KCuF$_{2}$ [#141] was studied in HSE, where its calculated direct band gap equals 3.68 eV, its density ρ equals 3.36 g cm⁻³ and its E$_{hull}$ (compound itself excluded from the hull) equals 188 meV per atom.
Within HSE, Nb$_{3}$I$_{8}$ (triniobium octaiodide) [#156] is found to have a calculated direct band gap of 0.98 eV.
Within r2SCAN+rVV10, AcSnN [#14] is found to have a calculated direct band gap of 0.75 eV.
CaPt(CN)$_{2}$ [#63] was studied in r²SCAN, where its calculated direct band gap equals 0.39 eV.